formula & case & method & remark & ⁶⁷Zn quadrupole coupling constant (C_Q) [MHz] & quadrupolar asymmetry parameter η_Q \\
\hline
amorphous InGaZnO4 cooled from the melt at 3 K/ps & Zn atom (bonded to 4 O; 3.88 Å from the defect) at interstitial H (charge +1; as a hydroxyl; nearest metals Zn at 2.4 Å, In at 2.6 Å, In at 2.7 Å, Zn at 2.9 Å and Zn at 3.0 Å) & DFT-r2SCAN & such values missed their lab check; a learned potential made the glass & 34.7 & 0.49 \\